When Cl in the Σ5 (001) twist grain boundary of FCC Rh (A = 0.72 nm² per solute) is calculated with PBEsol (remark: the same calculation in r2SCAN missed its lab check), the segregation energy from a substitutional site in bulk Rh (negative if bound) (most stable site) is -1.49 eV.